DFT results

When the (10-1) surface of NaHgGe (P21/c) is calculated with r²SCAN, the surface energy γ is 0.40 J m-2.
When rhombohedral Zr5Pb2C3(01-18) surface (#166) is calculated with r²SCAN, the surface energy γ is 1.71 J m-2.